Calculated properties

Calculations on Ta2HfC3 in I4/mmm, no. 139 with PBEsol yield an electronic density of states near the Fermi level (within about 0.4 eV) of 0.289 states/eV per atom.